formula, space group, case, functional, theoretical lowest direct bandgap [eV]
Cd4SSe2Te, Pmm2, [010] axis strained uniaxially by +2%, HSE06, 1.137
PbSnO2, R3m, -3% (0001) biaxial strain, HSE06@PBE, 1.819
Al2PAs, P-4m2, +2% axial strain along [110] at fixed cross-section, HSE06@PBE, 2.099
P2Se3, -, "2D form, +2% in-plane uniaxial strain perpendicular to the shortest lattice vector, other dimensions fixed", HSEsol, 2.919